First-principles data

[r²SCAN+rVV10] Cl-terminated (-111) surface of monoclinic HfO2 with 9.2 Cl atoms per nm², top Hf atom (originally bonded to 4 O and 3 Cl) carrying 2 NH3, 1.31 nm² surface cell (remark: includes the strain of a crowded layer): Bader partial charge on the hafnium atom = 2.52 e, net Bader charge of all ligands = 0.21 e, outward atomic displacement of Hf = 3.86 Å, minimum bond length of the Hf atom to the surface = 2.55 Å, no. of Hf-surface bonds left = 3